Task: estimate the PBE result for Hf5CuAu4 in P4/n.
Answer: calculated band gap 0.0 eV

Q: What does HSE06 give for monoclinic Hg2MoO4 in P2/c, no. 13?
A: The calculated band gap is 2.8 eV.

Q: What does PBE give for rhombohedral MnVO3 in R-3, no. 148?
A: The calculated band gap is 0.0 eV.

Task: estimate the HSE06 result for BaCu2P4 in Fddd.
Answer: calculated band gap 0.0 eV